Calculated properties

Task: estimate the DFT (r2SCAN) result for Na2FeAgAs2 [P-4m2].
Answer: net magnetic moment μ 0.00 μ_B/atom

Q: What does r²SCAN+rVV10 give for BaBr2F [Cmce]?
A: The orientation-averaged dn/dp is 29.63 10⁻³ per GPa, the maximum stress-optic coefficient is 48.33 per TPa, the max. AOFM for longitudinal acoustic waves is 146.6 10⁻¹⁵ s³/kg and the maximum n⁷p²/(ρv) for Brillouin scattering is 1799 10⁻⁹ m² s/kg.

Task: estimate the r²SCAN+rVV10 result for AgIn2PS2 [I-4m2].
Answer: mean atomic volume 24.7 A^3/atom

Q: What does DFT (r2SCAN) give for ordered Na0.5Li1.5Bi [P63/mmc]?
A: The ΔHf is -0.51 eV/atom.